Simulation summary

Formula & System & Method & Workfunction [eV] \\
\hline
CuAu-I-type NiMn (110) surface & 6.1 Å film & GGA-PBE & 4.51 \\
gallium monosulfide & Ge-for-Ga substitution (GeGa) in a sheet, 1 in 18 & GGA-PBEsol & 4.23 \\